Computed values

formula, space group, method, remark, ΔH_mix relative to LaAuSi (P63/mmc) and LaAgSi (P63/mmc) [meV/atom]
La4Ag3AuSi4, Imm2, PET-OMAD-S (machine-learned potential), doubtful: the cell and its end members may not have kept one structure, 1.292
La4AgAu3Si4, Imm2, DFT (r2SCAN), doubtful: the cell and its end members may not have kept one structure, 2.820
La2AgAuSi2, C2/m, HISS, doubtful: the cell and its end members may not have kept one structure, 3.614